Calculated properties

compound  space group  case  theory  γ_surf [J m-2]
L21 AlAu₂Sc  -  (111) surface  DFT-LDA  1.5
Cu₇Zn₁₆Zr₆  Fm3̄m  (311) surface  DFT (r2SCAN)  1.8